Compound & Case & Functional & Ground-state multiplicity \\
\hline
gaseous Mo(PhEt)(CO)3⁻ & anion of: tricarbonyl(ethylbenzene)molybdenum & ωB97M-V//ωB97X-D3(BJ) & 2 \\